Simulation summary

Task: estimate the the Wannier-Mott model (on r²SCAN's masses and permittivity) result for tetragonal CdMgSe2 (P-4m2) (remark: by the Wannier-Mott model).
Answer: binding energy Eb of the lowest singlet exciton (G₀W₀ bands) 0.061 eV

Q: What does the Wannier-Mott model (on r²SCAN's masses and permittivity) give for tetragonal BeCaAsF (P4/nmm) (remark: by the Wannier-Mott model)?
A: The binding energy Eb of the lowest singlet exciton (G₀W₀ bands) is 0.078 eV.